Simulation summary

## AlPN2, 2D slab, both in-plane lattice constants changed by +1.6%
LDA results
electron band mass: 0.29 m₀

## Mg2SnSiN4 (space group I-4, tetragonal), (001)-plane biaxial strain: -2%
HSE06@PBE results
theoretical minimum direct band gap: 3.708 eV